Simulation summary

| Formula | Symmetry | System | Functional | Result |
|---|---|---|---|---|
| TaAgZn2 | P4mm, no. 99 | - | DFT-PBEsol | room-temperature resistivity 11 μΩ-cm |
| I4BrCl | C2, no. 5 | - | rVV10 | atomic volume 38 Å^3/atom |
| Cd4HgSe5 | R3m | at 8 GPa | DFT-HSE06 | computed E_g (direct) 1.191 eV |
| CaAgSCl | R-3m, no. 166 | - | HSE06+D3 | calculated density 3.829 g cm⁻³; mean NN distance 2.686 Å; cell parameter a 4.152 Å; unit-cell edge length c 37.56 Å; mean distance d_avg of the 7 nearest atoms from the S site 2.732 Å |